At the r²SCAN+rVV10 level, a surface Zr atom (bonded to 6 O, and to O of the adsorbate; 1.8 Å below the adsorbate-free surface's top heavy atom; one of 2 alike) beside reacted HCOOH (split into CHO2 (on Zr) and H (on O)) on hydroxyl-covered monoclinic ZrO2(-111) with a bridging OH density of 4.5 × 10¹⁴ cm⁻² (adsorbed at a surface density of 0.75 × 10¹⁴ per cm²) (remark: other products may be lower) shows a minimum bond distance r_min(Zr–O) of 2.06 Å, a largest bonded Zr–O distance of 2.21 Å and a Zr(surface)-O(adsorbate) bond distance of 2.29 Å.